DFT results

Formula  Space group  Case  Functional  Remark  Result
SnTe2 (tin ditelluride)  Pa-3, cubic  -  optPBE-vdW  doubtful: the average over energy may be far from the value at the Fermi level itself, and can even change the other way  density of states within about 0.4 eV of the Fermi level 0.461 states/eV per atom
infinite-layer CaCuO2  -  -  HISS  -  density of states within about 0.4 eV of the Fermi level 0.137 states/eV per atom
Sc4PdAu2Ga  R-3m, rhombohedral  Pd_Au^{0} defect, 32-atom simulation cell  GGA-PBEsol  -  density of states within about 0.4 eV of the Fermi level 0.740 states/eV per atom
MgRh6Si4  P-6m2, hexagonal  Si_Rh^{0} defect (5-fold site), 33-atom simulation cell  r²SCAN  -  density of states within about 0.4 eV of the Fermi level 0.324 states/eV per atom
TaW2MoSe8  Cm, monoclinic  v_W^{0} defect (site 1 of 2), 24-atom simulation cell  HSE06+D3(BJ)  doubtful: the average over energy may be far from the value at the Fermi level itself, and can even change the other way  density of states within about 0.4 eV of the Fermi level 0.227 states/eV per atom
Ti2ZnSb3  P-4m2, tetragonal  Zn_Sb^{0} defect (5-fold site), 24-atom simulation cell  SOGGA  -  density of states within about 0.4 eV of the Fermi level 0.706 states/eV per atom
La2FeGe4  Amm2, orthorhombic  v_Ge^{0} defect (site 1 of 4), 35-atom simulation cell  HSE  -  density of states within about 0.4 eV of the Fermi level 0.305 states/eV per atom; spin polarisation near the Fermi level -6.52 %; net spin moment of the cell 13.86 μB; largest spin moment on one atom 2.741 μB
CoAg2Cu  Pmm2, orthorhombic  Mn_Cu defect, 25% Mn-doped  r²SCAN+rVV10  doubtful: the cells may be in different spin or electronic states, so their differences needn't come from the stated change  density of states within about 0.4 eV of the Fermi level 0.452 states/eV per atom; spin polarisation near the Fermi level -34.76 %; net spin moment of the cell 11.62 μB
PuGa6  P4/nbm, tetragonal  Ti_Pu defect, 1/4 substitution  GAM  not the ground state  density of states within about 0.4 eV of the Fermi level 0.941 states/eV per atom; spin polarisation near the Fermi level 66.70 %; net spin moment of the cell 17.13 μB; largest spin moment on one atom 5.387 μB
HfTa3C2  P-3m1  -  rMS-RPBEl  -  density of states within about 0.4 eV of the Fermi level 0.506 states/eV per atom
Fe2Pd5Au  Pbam, orthorhombic  -  GGA-PBEsol  -  density of states within about 0.4 eV of the Fermi level 1.033 states/eV per atom; spin polarisation near the Fermi level -61.83 %; largest spin moment on one atom 3.319 μB
UIrSi3  I4mm, tetragonal  Pt_Ir defect, 1/5 substitution  HSE  -  density of states within about 0.4 eV of the Fermi level 0.303 states/eV per atom; spin polarisation near the Fermi level 20.08 %; net spin moment of the cell 13.6 μB; largest spin moment on one atom 2.441 μB